Computed values

Calculations on orthorhombic Zn3SSe2 (space group No. 71) with PET-MAD-S 1.6 (machine-learned potential) yield a volume of 17.9 Å³/atom.